Simulation summary

GePb$_2$SSn$_2$Te$_4$ (Imm2) by r2SCAN meta-GGA (remark: doubtful) => mean electron effective mass 0.17 electron masses